DFT results

## gaseous Co(acac)(C4H6), name: (acetylacetonato)(butadiene)cobalt
ωB97X-D3(BJ) results
shortest Co–O bond length (central atom to ligand): 1.908 Å
longest Co–O distance from the central atom to a ligand: 1.998 Å
shortest Co–C bond length (central atom to ligand): 2.082 Å
longest Co–C distance from the central atom to a ligand: 2.161 Å
smallest C4H6-Co-O angle: 115 degrees
largest C4H6-Co-O angle: 149 degrees